According to LAK on r2SCAN geometries, a Zn atom (bonded to 3 O and 1 H; to 4 O without the defect; 1.77 Å from the defect) at interstitial H (charge -1; as H on metal; nearest metals Ga at 1.6 Å, Zn at 1.8 Å, Zn at 2.9 Å, Zn at 3.2 Å and Zn at 3.3 Å) in amorphous form of InGaZnO4 (remark: such values missed their lab check; a learned potential made the glass; the structure isn't a minimum in HSE06; usually not the lowest form at this charge) has a ⁶⁷Zn C_Q of 36.2 MHz.